Computed values

DFT-HSE06 predicts that a neutral hafnium monovacancy (V_Hf) in HfSeH2 (R3m) (32-atom cell, from the pure elements) (remark: doubtful: it includes the strain energy of another functional's geometry) has a formation enthalpy of 6.9 eV.